{"formula": "Cu3NbTe3Se", "sg": "R3m", "case": "(10-11) surface, ending in half a plane of Cu over Te and, on the other side, ending in half a plane of Cu over 2 Te", "xc": "r2SCAN+rVV10", "γ_avg [J/m2]": 0.57, "mean tensile surface stress averaged over in-plane directions [N/m]": 0.0}
{"formula": "EuAuIn2", "sg": "Cmcm", "case": "(001) surface, ending in half a plane of In over In and, on the other side, ending in half a plane of In over EuAu", "xc": "r²SCAN", "γ_avg [J/m2]": 0.91, "mean tensile surface stress averaged over in-plane directions [N/m]": 1.1}
{"formula": "hexagonal PrAuIn", "sg": "P-62m", "case": "(11-21)-oriented surface, terminated by a half layer of AuIn over 2 Au and, on the other side, terminated by a half layer of AuIn over Pr", "xc": "r²SCAN", "γ_avg [J/m2]": 1.06, "mean tensile surface stress averaged over in-plane directions [N/m]": 1.0}
{"formula": "tetragonal YTiRuSi2", "sg": "I-4m2", "case": "(001)-oriented surface, terminated by a half layer of Si over Y and, on the other side, terminated by a half layer of Si over TiRu", "xc": "r²SCAN", "γ_avg [J/m2]": 1.82, "mean tensile surface stress averaged over in-plane directions [N/m]": 2.3}
{"formula": "tetragonal NbMo7", "sg": "P4/mmm", "case": "(001)-oriented surface, terminated by 2 Mo over 2 Mo and 2 Mo and, on the other side, terminated by NbMo over 2 Mo", "xc": "r²SCAN", "γ_avg [J/m2]": 3.53, "mean tensile surface stress averaged over in-plane directions [N/m]": 3.0}
{"formula": "chalcopyrite CuAlTe2", "case": "(101)-oriented surface, terminated by Cu over Te and, on the other side, terminated by Te over Al", "xc": "r2SCAN+rVV10", "γ_avg [J/m2]": 0.56, "bulk CBM minus lowest unoccupied surface-state energy [eV]": 0.30, "mean tensile surface stress averaged over in-plane directions [N/m]": 0.2}
{"formula": "Sr2Ir4AlSi3", "sg": "P-4m2", "case": "(001) surface, ending in Si over 2 Ir and, on the other side, ending in Sr over Ir", "xc": "r²SCAN", "γ_avg [J/m2]": 1.26, "mean tensile surface stress averaged over in-plane directions [N/m]": 1.5}
{"formula": "hexagonal Sc3IrGa3Ge2", "sg": "P-62m", "case": "(0001)-oriented surface, terminated by Sc3Ir over Ga3Ge2 and, on the other side, terminated by Ga3Ge2 over Sc3Ir", "xc": "r²SCAN", "γ_avg [J/m2]": 2.01, "mean tensile surface stress averaged over in-plane directions [N/m]": 1.7}
{"formula": "tetragonal MgBeSn2As4", "sg": "I-4", "case": "(110)-oriented surface, terminated by BeSnAs2 over As and, on the other side, terminated by As over MgSn", "xc": "r2SCAN+rVV10", "γ_avg [J/m2]": 0.84, "bulk CBM minus lowest unoccupied surface-state energy [eV]": 0.24, "mean tensile surface stress averaged over in-plane directions [N/m]": 0.6}
{"formula": "CuTi2S4", "sg": "R-3m", "case": "(0001) surface, ending in Ti over Cu and 4 S and, on the other side, ending in Cu over 4 S", "xc": "r²SCAN", "γ_avg [J/m2]": 0.90, "mean tensile surface stress averaged over in-plane directions [N/m]": -1.1}
{"formula": "tetragonal La12YSn3", "sg": "P4/mmm", "case": "(100)-oriented surface, terminated by La4YSn3 over 8 La and, on the other side, terminated by 8 La over La4YSn3", "xc": "r²SCAN", "γ_avg [J/m2]": 0.76, "mean tensile surface stress averaged over in-plane directions [N/m]": 1.1}
{"formula": "cubic MnCu3", "sg": "Pm-3m", "case": "(100)-oriented surface, terminated by 2 Cu over MnCu and, on the other side, terminated by MnCu over 2 Cu", "xc": "r²SCAN", "γ_avg [J/m2]": 1.57, "mean tensile surface stress averaged over in-plane directions [N/m]": 1.3}
{"formula": "B2 VRu", "case": "(100)-oriented surface, terminated by Ru over V and, on the other side, terminated by V over Ru", "xc": "r²SCAN", "γ_avg [J/m2]": 2.64, "mean tensile surface stress averaged over in-plane directions [N/m]": 2.5}
{"formula": "orthorhombic YRh3O6", "sg": "Cmmm", "case": "(001)-oriented surface, terminated by Rh2O2 over YRhO4 and, on the other side, terminated by YRhO4 over Rh2O2", "xc": "r²SCAN", "γ_avg [J/m2]": 1.55, "mean tensile surface stress averaged over in-plane directions [N/m]": 0.2}
{"formula": "cubic Pd3In", "sg": "Pm-3m", "case": "(110)-oriented surface, terminated by PdIn over 2 Pd and, on the other side, terminated by 2 Pd over PdIn", "xc": "r²SCAN", "γ_avg [J/m2]": 1.47, "mean tensile surface stress averaged over in-plane directions [N/m]": 1.1}
{"formula": "rhombohedral ZnGeAsP", "sg": "R3m", "case": "(10-11)-oriented surface, terminated by As over Ge and, on the other side, terminated by Zn over P", "xc": "r²SCAN", "γ_avg [J/m2]": 1.02, "mean tensile surface stress averaged over in-plane directions [N/m]": 1.5}
{"formula": "full-Heusler Co2MnGa", "case": "(100)-oriented surface, terminated by MnGa over 2 Co and, on the other side, terminated by 2 Co over MnGa", "xc": "r²SCAN", "γ_avg [J/m2]": 2.16, "mean tensile surface stress averaged over in-plane directions [N/m]": 2.0}
{"formula": "tetragonal CaLaBi6", "sg": "P4/mmm", "case": "(100)-oriented surface, terminated by a half layer of Bi over CaLaBi2", "xc": "r2SCAN+rVV10", "γ_avg [J/m2]": 0.68, "mean tensile surface stress averaged over in-plane directions [N/m]": 1.3}
{"formula": "rhombohedral LaNi3Al9", "sg": "R32", "case": "(10-11)-oriented surface, terminated by a half layer of Al over Al and Ni", "xc": "r²SCAN", "γ_avg [J/m2]": 1.58, "mean tensile surface stress averaged over in-plane directions [N/m]": 1.5}
{"formula": "hexagonal SrGaAl", "sg": "P-6m2", "case": "(0001)-oriented surface, terminated by Sr over GaAl and, on the other side, terminated by GaAl over Sr", "xc": "r²SCAN", "γ_avg [J/m2]": 1.01, "mean tensile surface stress averaged over in-plane directions [N/m]": -0.6}
{"formula": "rhombohedral YRh4Ga2Al", "sg": "R-3m", "case": "(10-11)-oriented surface, terminated by a half layer of Ga over Rh", "xc": "r²SCAN", "γ_avg [J/m2]": 1.91, "mean tensile surface stress averaged over in-plane directions [N/m]": 2.8}
{"formula": "hexagonal W7MoSe16", "sg": "P-6m2", "case": "(0001)-oriented surface, terminated by 4 Se over 4 W and, on the other side, terminated by 4 Se over W3Mo", "xc": "r2SCAN+rVV10", "γ_avg [J/m2]": 0.20, "cleavage energy Ecl [meV/Å^2]": 24.7, "mean tensile surface stress averaged over in-plane directions [N/m]": 0.0}
{"formula": "tetragonal Nb7Mo", "sg": "P4/mmm", "case": "(001)-oriented surface, terminated by Nb over Nb, Nb, Nb and Nb and, on the other side, terminated by Nb over Mo", "xc": "r²SCAN", "γ_avg [J/m2]": 2.54, "mean tensile surface stress averaged over in-plane directions [N/m]": 0.9}
{"formula": "orthorhombic BaTe2", "sg": "Pnma", "case": "(001)-oriented surface, terminated by Te over Te and, on the other side, terminated by Ba over Te", "xc": "r2SCAN+rVV10", "γ_avg [J/m2]": 0.53, "mean tensile surface stress averaged over in-plane directions [N/m]": 0.6}